Computed values

We ran ωB97M-V//ωB97X-D3(BJ) on the gas-phase dissociation Htriaz⁻ → (CH3)2CHNHNNC(CH3)2 + H⁻ (parent molecule: 1,3-diisopropyltriazene) (remark: not checked against measurements; more diffuse functions might bind the anion more; the ion is at best metastable) and found that its dissociation energy at 0 K is 1.85 eV.

We ran ωB97M-V//ωB97X-D3(BJ) on the gas-phase dissociation Zr(SH)3⁻ (rearranged) → Zr(SH)2 + SH⁻ (remark: not checked against measurements; a ground state's spin is unsure) and found that its dissociation energy at 0 K is 5.03 eV.

We ran ωB97M-V//ωB97X-D3(BJ) on the gas-phase dissociation Ni(vtms)(CO)2⁺ → Ni(vtms)(CO)⁺ (rearranged) + CO (vtms: vinyltrimethylsilane) (remark: not checked against measurements; far from the other functionals; the double hybrid and the other functionals disagree) and found that its dissociation energy at 0 K is 0.76 eV.

We ran ωB97M-V//ωB97X-D3(BJ) on the gas-phase dissociation WF6(SMe2)⁻ (in loosely held pieces) → WF5(SMe2)⁻ + F (remark: not checked against measurements) and found that its dissociation energy at 0 K is 5.16 eV.

We ran ωB97M-V//ωB97X-D3(BJ) on the gas-phase dissociation InBr3(NCMe)⁻ (in loosely held pieces) → InBr2(NCMe) + Br⁻ (NCMe: acetonitrile) (remark: not checked against measurements) and found that its dissociation energy at 0 K is 2.19 eV.

We ran ωB97M-V//ωB97X-D3(BJ) on the gas-phase dissociation Ir(acac)(cod)⁺ → Ir(cod)⁺ + acac (acac: acetylacetonato, cod: 1,5-cyclooctadiene) (remark: not checked against measurements) and found that its dissociation energy at 0 K is 4.27 eV.

When the gas-phase dissociation AlH2(OEt)⁺ → AlH(OEt) + H⁺ is calculated with ωB97M-V//ωB97X-D3(BJ) (remark: not checked against measurements), the dissociation energy at 0 K is 7.53 eV.

We ran ωB97M-V//ωB97X-D3(BJ) on the gas-phase dissociation Si(nPr)(OMe)⁺ → Si(OMe)⁺ + nPr (remark: not checked against measurements) and found that its dissociation energy at 0 K is 1.41 eV.

When the gas-phase dissociation Mg(vinyl)Cl⁻ → Mg(vinyl)⁻ + Cl is calculated with ωB97M-V//ωB97X-D3(BJ) (remark: not checked against measurements), the dissociation energy at 0 K is 4.47 eV.

We ran ωB97M-V//ωB97X-D3(BJ) on the gas-phase dissociation AlMe2(OMe)⁻ → AlMe(OMe)⁻ + CH3 (remark: not checked against measurements; the ion is at best metastable) and found that its dissociation energy at 0 K is 2.25 eV.

We ran ωB97M-V//ωB97X-D3(BJ) on gas-phase fragmentation of the POCl2⁻ anion to O⁻ and neutral PCl2 (remark: not checked against measurements) and found that its dissociation energy at 0 K is 7.03 eV.

When the Mo(CO)5 + CO⁺ product channel in the gas-phase dissociation of Mo(CO)6⁺ is calculated with ωB97M-V//ωB97X-D3(BJ) (remark: not checked against measurements; far from the other functionals), the dissociation energy at 0 K is 7.82 eV.

We ran ωB97M-V//ωB97X-D3(BJ) on the gas-phase dissociation SnMe3(CH2Ph)⁻ → SnMe2(CH2Ph)⁻ + CH3 (remark: not checked against measurements; the ion is at best metastable) and found that its dissociation energy at 0 K is 0.66 eV.

We ran ωB97M-V//ωB97X-D3(BJ) on the gas-phase dissociation RuH2F⁻ → RuHF⁻ + H (remark: not checked against measurements) and found that its dissociation energy at 0 K is 2.55 eV.

When the gas-phase reaction Al(NCO)3⁻ → Al(NCO)2 + NCO⁻ is calculated with ωB97M-V//ωB97X-D3(BJ) (remark: not checked against measurements), the dissociation energy at 0 K is 3.22 eV.

We ran ωB97M-V//ωB97X-D3(BJ) on the gas-phase dissociation HfCpF⁺ → HfF + Cp⁺ (remark: not checked against measurements) and found that its dissociation energy at 0 K is 6.06 eV.